GGA-PBEsol predicts that Na2Pt (P6/mmm, no. 191) has a minimum eigenvalue of the electron-phonon resistivity tensor ρe-ph at 300 K of 4.37 μΩ·cm, a ratio of the largest to the smallest principal resistivity of 3.69, an electron-phonon resistivity at 77 K in the Ziman approximation of 1.89 μΩ·cm, a phonon-limited TCR at 300 K of 0.34 % per K, a τ_Drude(300 K) of 21.7 fs and an unscreened plasma energy ħω_p calculated with the PBEsol functional of 5.15 eV.
GGA-PBEsol gives tetragonal diiron boride a minimum eigenvalue of the electron-phonon resistivity tensor ρe-ph at 300 K of 10.11 μΩ·cm, an average phonon-limited current spin polarization of 48 %, a magnitude of the mean spin polarization P of the phonon-limited conductivity of 48 % and a largest phonon-limited transport spin polarisation along any direction of 54 %.
r²SCAN predicts that Ta2Te (P4/nmm) has a minimum eigenvalue of the electron-phonon resistivity tensor ρe-ph at 300 K of 182.55 μΩ·cm, a ratio of the largest to the smallest principal resistivity of 3.99, a r2SCAN electron-phonon resistivity at 77 K in the Ziman approximation of 48.01 μΩ·cm, a r2SCAN phonon-limited TCR at 300 K of 0.35 % per K, a Drude momentum relaxation time at T = 300 K calculated with r²SCAN of 4.1 fs and a r2SCAN plasma frequency of 2.23 eV.
GGA-PBEsol predicts that RbRh2P2 (I4/mmm) has a minimum eigenvalue of the electron-phonon resistivity tensor ρe-ph at 300 K of 13.76 μΩ·cm, a ratio of the largest to the smallest principal resistivity of 10.45, an electron-phonon resistivity at 77 K in the Ziman approximation of 2.44 μΩ·cm, a phonon-limited TCR at 300 K of 0.39 % per K, a τ_Drude(300 K) of 20.9 fs and an unscreened plasma energy ħω_p calculated with the PBEsol functional of 3.45 eV.
GGA-PBEsol predicts that NaLi2S (P-3m1, no. 164) has a minimum eigenvalue of the electron-phonon resistivity tensor ρe-ph at 300 K of 26.24 μΩ·cm, a ratio of the largest to the smallest principal resistivity of 58.59, an electron-phonon resistivity at 77 K in the Ziman approximation of 7.99 μΩ·cm, a phonon-limited TCR at 300 K of 0.35 % per K, a τ_Drude(300 K) of 14.8 fs and an unscreened plasma energy ħω_p calculated with the PBEsol functional of 2.91 eV.
GGA-PBEsol gives CaSn2 (P63mc, no. 186) a minimum eigenvalue of the electron-phonon resistivity tensor ρe-ph at 300 K of 44.51 μΩ·cm, a ratio of the largest to the smallest principal resistivity of 1.30, an electron-phonon resistivity at 77 K in the Ziman approximation of 9.76 μΩ·cm, a phonon-limited TCR at 300 K of 0.347 % per K, a τ_Drude(300 K) of 35.7 fs and an unscreened plasma energy ħω_p calculated with the PBEsol functional of 1.69 eV.
GGA-PBEsol gives ScCuBe4 (Cmmm) a minimum eigenvalue of the electron-phonon resistivity tensor ρe-ph at 300 K of 10.52 μΩ·cm, a ratio of the largest to the smallest principal resistivity of 1.31, an electron-phonon resistivity at 77 K in the Ziman approximation of 0.90 μΩ·cm, a phonon-limited TCR at 300 K of 0.46 % per K, a τ_Drude(300 K) of 14.3 fs and an unscreened plasma energy ħω_p calculated with the PBEsol functional of 5.38 eV.
r²SCAN predicts that Li2PdH2 (I4/mmm, no. 139) has a minimum eigenvalue of the electron-phonon resistivity tensor ρe-ph at 300 K of 7.41 μΩ·cm, a ratio of the largest to the smallest principal resistivity of 18.28, a r2SCAN electron-phonon resistivity at 77 K in the Ziman approximation of 0.79 μΩ·cm, a r2SCAN phonon-limited TCR at 300 K of 0.56 % per K, a Drude momentum relaxation time at T = 300 K calculated with r²SCAN of 42.8 fs and a r2SCAN plasma frequency of 3.25 eV.
GGA-PBEsol gives LiLaI2 (P-6m2) a minimum eigenvalue of the electron-phonon resistivity tensor ρe-ph at 300 K of 35.44 μΩ·cm, a ratio of the largest to the smallest principal resistivity of 58.30, an electron-phonon resistivity at 77 K in the Ziman approximation of 10.99 μΩ·cm, a phonon-limited TCR at 300 K of 0.344 % per K, a τ_Drude(300 K) of 26.8 fs and an unscreened plasma energy ħω_p calculated with the PBEsol functional of 1.86 eV.
GGA-PBEsol gives CaMgCd2 (Fm-3m) a minimum eigenvalue of the electron-phonon resistivity tensor ρe-ph at 300 K of 14.82 μΩ·cm, a ratio of the largest to the smallest principal resistivity of 1.00, an electron-phonon resistivity at 77 K in the Ziman approximation of 3.06 μΩ·cm, a phonon-limited TCR at 300 K of 0.35 % per K, a τ_Drude(300 K) of 8.8 fs and an unscreened plasma energy ħω_p calculated with the PBEsol functional of 6.12 eV.
r²SCAN gives Th2Sb2AsS (P4mm, no. 99) a minimum eigenvalue of the electron-phonon resistivity tensor ρe-ph at 300 K of 10.45 μΩ·cm, a ratio of the largest to the smallest principal resistivity of 53.04, a r2SCAN electron-phonon resistivity at 77 K in the Ziman approximation of 2.82 μΩ·cm, a r2SCAN phonon-limited TCR at 300 K of 0.352 % per K, a Drude momentum relaxation time at T = 300 K calculated with r²SCAN of 13.3 fs and a r2SCAN plasma frequency of 4.86 eV.
GGA-PBEsol predicts that BaCoRuAs2 (I-4m2, no. 119) has a minimum eigenvalue of the electron-phonon resistivity tensor ρe-ph at 300 K of 33.51 μΩ·cm, a ratio of the largest to the smallest principal resistivity of 1.72, an electron-phonon resistivity at 77 K in the Ziman approximation of 6.80 μΩ·cm, a phonon-limited TCR at 300 K of 0.36 % per K, a τ_Drude(300 K) of 11.9 fs and an unscreened plasma energy ħω_p calculated with the PBEsol functional of 3.25 eV.
GGA-PBEsol predicts that ThCl2 (P-3m1) has a minimum eigenvalue of the electron-phonon resistivity tensor ρe-ph at 300 K of 17.82 μΩ·cm, a ratio of the largest to the smallest principal resistivity of 229.07, an electron-phonon resistivity at 77 K in the Ziman approximation of 4.98 μΩ·cm, a phonon-limited TCR at 300 K of 0.35 % per K, a τ_Drude(300 K) of 18.0 fs and an unscreened plasma energy ħω_p calculated with the PBEsol functional of 3.19 eV.
GGA-PBEsol gives antiperovskite Fe3SnN (Pm-3m) a minimum eigenvalue of the electron-phonon resistivity tensor ρe-ph at 300 K of 132.45 μΩ·cm, an average phonon-limited current spin polarization of 44 %, a magnitude of the mean spin polarization P of the phonon-limited conductivity of 44 % and a largest phonon-limited transport spin polarisation along any direction of 44 %.
GGA-PBEsol gives Pd3HgPbS2 (R-3m, no. 166) a minimum eigenvalue of the electron-phonon resistivity tensor ρe-ph at 300 K of 35.77 μΩ·cm, a ratio of the largest to the smallest principal resistivity of 1.12, an electron-phonon resistivity at 77 K in the Ziman approximation of 7.52 μΩ·cm, a phonon-limited TCR at 300 K of 0.35 % per K, a τ_Drude(300 K) of 16.1 fs and an unscreened plasma energy ħω_p calculated with the PBEsol functional of 2.86 eV.
GGA-PBEsol predicts that VGaAl2 (I4/mmm, no. 139) has a minimum eigenvalue of the electron-phonon resistivity tensor ρe-ph at 300 K of 22.04 μΩ·cm, a ratio of the largest to the smallest principal resistivity of 1.24, an electron-phonon resistivity at 77 K in the Ziman approximation of 1.88 μΩ·cm, a phonon-limited TCR at 300 K of 0.41 % per K, a τ_Drude(300 K) of 80.3 fs and an unscreened plasma energy ħω_p calculated with the PBEsol functional of 1.61 eV.
GGA-PBEsol predicts that AgAl4 (P-3m1, no. 164) has a minimum eigenvalue of the electron-phonon resistivity tensor ρe-ph at 300 K of 5.52 μΩ·cm, a ratio of the largest to the smallest principal resistivity of 1.32, an electron-phonon resistivity at 77 K in the Ziman approximation of 0.76 μΩ·cm, a phonon-limited TCR at 300 K of 0.38 % per K, a τ_Drude(300 K) of 9.9 fs and an unscreened plasma energy ħω_p calculated with the PBEsol functional of 9.05 eV.
GGA-PBEsol gives NaRh2Si2 (I4/mmm, no. 139) a minimum eigenvalue of the electron-phonon resistivity tensor ρe-ph at 300 K of 14.59 μΩ·cm, a ratio of the largest to the smallest principal resistivity of 1.45, an electron-phonon resistivity at 77 K in the Ziman approximation of 2.53 μΩ·cm, a phonon-limited TCR at 300 K of 0.39 % per K, a τ_Drude(300 K) of 14.1 fs and an unscreened plasma energy ħω_p calculated with the PBEsol functional of 4.33 eV.
GGA-PBEsol predicts that LiMgSi (F-43m, no. 216) has a minimum eigenvalue of the electron-phonon resistivity tensor ρe-ph at 300 K of 17.16 μΩ·cm, a ratio of the largest to the smallest principal resistivity of 1.00, an electron-phonon resistivity at 77 K in the Ziman approximation of 2.30 μΩ·cm, a phonon-limited TCR at 300 K of 0.38 % per K, a τ_Drude(300 K) of 10.1 fs and an unscreened plasma energy ħω_p calculated with the PBEsol functional of 5.30 eV.
r²SCAN gives Ti2B2C (R-3m) a minimum eigenvalue of the electron-phonon resistivity tensor ρe-ph at 300 K of 6.39 μΩ·cm, a ratio of the largest to the smallest principal resistivity of 1.05, a r2SCAN electron-phonon resistivity at 77 K in the Ziman approximation of 0.17 μΩ·cm, a r2SCAN phonon-limited TCR at 300 K of 0.564 % per K, a Drude momentum relaxation time at T = 300 K calculated with r²SCAN of 51.2 fs and a r2SCAN plasma frequency of 3.80 eV.
GGA-PBEsol predicts that BiThTe (P4/nmm, no. 129) has a minimum eigenvalue of the electron-phonon resistivity tensor ρe-ph at 300 K of 11.14 μΩ·cm, a ratio of the largest to the smallest principal resistivity of 14.25, an electron-phonon resistivity at 77 K in the Ziman approximation of 3.46 μΩ·cm, a phonon-limited TCR at 300 K of 0.34 % per K, a τ_Drude(300 K) of 15.6 fs and an unscreened plasma energy ħω_p calculated with the PBEsol functional of 4.41 eV.